Computed values

ordered Ge₀.₁₂₅Si₀.₈₇₅ [C2/m] (+1.5% biaxial strain in the (010) plane, other dimensions held) was studied in r²SCAN, where its average of the two in-plane principal stresses (tension taken as positive) equals 3.350 GPa.
Within GGA-PBE, PtCuSn₂ [Pnnm] (+3% biaxial strain in the (001) plane) (remark: doubtful) is found to have an average of the two in-plane principal stresses (tension taken as positive) of 3.276 GPa.
Within r²SCAN, NaPb₃ [P4/mmm] (-0.75% biaxial strain in the (110) plane) is found to have an average of the two in-plane principal stresses (tension taken as positive) of -0.179 GPa.
Within optB86b-vdW, TaNbC [P3̄m1] (-1.5% biaxial strain in the (11-20) plane) is found to have an average of the two in-plane principal stresses (tension taken as positive) of -7.636 GPa.
Within LDA, wurtzite magnesium telluride [P6₃mc] (+1.2% biaxial strain in the (0001) plane) is found to have an average of the two in-plane principal stresses (tension taken as positive) of 0.846 GPa.
Within GGA-PBEsol, orthorhombic ZnGeN2 [Pna21] (+1.5% biaxial strain in the (001) plane) (remark: doubtful) is found to have an average of the two in-plane principal stresses (tension taken as positive) of 5.732 GPa.
Within PBE+D3(BJ), palladium disulfide [Pbca] (-1% biaxial strain in the (001) plane) is found to have an average of the two in-plane principal stresses (tension taken as positive) of -1.785 GPa.
Within GGA-PBE, CdHg₅S₆ [Pm] (-2.25% biaxial strain in the (001) plane, other dimensions held) is found to have an average of the two in-plane principal stresses (tension taken as positive) of -2.888 GPa.
Within GGA-PBEsol, HfTi3O8 [C2/m] (+3% biaxial strain in the (100) plane) is found to have an average of the two in-plane principal stresses (tension taken as positive) of 9.764 GPa.
α-Si3N4 [P31c] (+2.4% biaxial strain in the (0001) plane, other dimensions held) was studied in GGA-PBE, where its average of the two in-plane principal stresses (tension taken as positive) equals 11.89 GPa.
Within GGA-PBEsol, gallium mononitride (+4.5% biaxial strain in the (0001) plane, other dimensions held) (remark: doubtful) is found to have an average of the two in-plane principal stresses (tension taken as positive) of 17.01 GPa.
Within GGA-PBEsol, Pd₂Ni₂AuIn₅ [Pm] (-1% biaxial strain in the (001) plane) is found to have an average of the two in-plane principal stresses (tension taken as positive) of -1.404 GPa.
Within GGA-PBEsol, Sn₂GeTe₃ [P3̄m1] (+2% biaxial strain in the (11-20) plane, other dimensions held) is found to have an average of the two in-plane principal stresses (tension taken as positive) of 2.190 GPa.
Within PBE+D3(BJ), CuBiSe2 [Pmmn] (+1.6% biaxial strain in the (010) plane) (remark: doubtful) is found to have an average of the two in-plane principal stresses (tension taken as positive) of 1.383 GPa.
Ca3In2As4 [Pnnm] (+3% biaxial strain in the (010) plane) was studied in GGA-PBEsol, where its average of the two in-plane principal stresses (tension taken as positive) equals 2.637 GPa.
Ge₄ScBi₃Te₁₀ [Pm] (-0.75% biaxial strain in the (001) plane) was studied in GGA-PBEsol, where its average of the two in-plane principal stresses (tension taken as positive) equals -0.838 GPa.
Within GGA-PBEsol, Mg3ZnO4 [R-3m] (-0.75% biaxial strain in the (10-10) plane) (remark: doubtful) is found to have an average of the two in-plane principal stresses (tension taken as positive) of -2.611 GPa.
Within GGA-PBEsol, Ba2ZrTiO6 [P4/mmm] (+2.4% biaxial strain in the (001) plane) is found to have an average of the two in-plane principal stresses (tension taken as positive) of 7.604 GPa.
HfSnSi₂O₈ [I4̄m2] (+3% biaxial strain in the (110) plane, other dimensions held) was studied in GGA-PBE, where its average of the two in-plane principal stresses (tension taken as positive) equals 12.60 GPa.
Within r²SCAN+D3(BJ), boron thiophosphate [I222] (+3.6% biaxial strain in the (001) plane, other dimensions held) is found to have an average of the two in-plane principal stresses (tension taken as positive) of 3.281 GPa.
tantalum monoarsenide [I4₁md] (-2.25% biaxial strain in the (001) plane) was studied in GGA-PBE, where its average of the two in-plane principal stresses (tension taken as positive) equals -7.385 GPa.
SrCuSb [P6₃/mmc] (+2% biaxial strain in the (0001) plane) was studied in GGA-PBEsol (remark: doubtful), where its average of the two in-plane principal stresses (tension taken as positive) equals 2.769 GPa.
AlInGa₂Sb₄ [Pm] (+1.6% biaxial strain in the (001) plane, other dimensions held) was studied in GGA-PBE (remark: doubtful: the k-mesh, or the interpolation on it, may be too coarse), where its average of the two in-plane principal stresses (tension taken as positive) equals 1.516 GPa.
Within rev-vdW-DF2, B₆N₅P [Cm] (+0.8% biaxial strain in the (001) plane) is found to have an average of the two in-plane principal stresses (tension taken as positive) of 4.031 GPa.
nevskite (bismuth monoselenide) (-4.5% biaxial strain in the (0001) plane, other dimensions held) was studied in PBE+D3(BJ), where its average of the two in-plane principal stresses (tension taken as positive) equals -6.055 GPa.
In2Ga3AlSb6 [Pmm2] (-1.2% biaxial strain in the (100) plane) was studied in GGA-PBEsol, where its average of the two in-plane principal stresses (tension taken as positive) equals -1.080 GPa.
Within GGA-PBE, YCu₄Al₈ [I4/mmm] (+2% biaxial strain in the (100) plane, other dimensions held) (remark: doubtful) is found to have an average of the two in-plane principal stresses (tension taken as positive) of 4.617 GPa.
HfO2 [Pbca] (+2.4% biaxial strain in the (001) plane, other dimensions held) was studied in GGA-PBE, where its average of the two in-plane principal stresses (tension taken as positive) equals 11.18 GPa.
pyrochlore cadmium pyrotantalate (+3% biaxial strain in the (001) plane) was studied in GGA-PBEsol, where its average of the two in-plane principal stresses (tension taken as positive) equals 8.046 GPa.
Within GGA-PBE, RbAlO2 [Fd-3m] (+1.5% biaxial strain in the (110) plane) is found to have an average of the two in-plane principal stresses (tension taken as positive) of 2.731 GPa.
Within GGA-PBEsol, Cd₂TiSnO₆ [R3] (+2% biaxial strain in the (0001) plane) is found to have an average of the two in-plane principal stresses (tension taken as positive) of 5.967 GPa.
Within GGA-PBE, TiCoCu₂ [P4mm] (+1% biaxial strain in the (001) plane) (remark: doubtful) is found to have an average of the two in-plane principal stresses (tension taken as positive) of 2.673 GPa.